Simulation summary

[r2SCAN+rVV10] monoclinic Ba6O2Rh (C2/m, no. 12): elastic modulus c44 = 6.9 GPa, elastic modulus c55 = 8.8 GPa, elastic modulus c66 = 3.2 GPa, elastic modulus c15 = 3.0 GPa, elastic modulus c25 = 1.8 GPa, elastic modulus c35 = 9.7 GPa
[DFT-r2SCAN] monoclinic O2ScTeY (P21/m, no. 11): elastic modulus c44 = 74.9 GPa, elastic modulus c55 = 38.5 GPa, elastic modulus c66 = 13.6 GPa, elastic modulus c15 = 9.3 GPa, elastic modulus c25 = 7.3 GPa, elastic modulus c35 = -4.8 GPa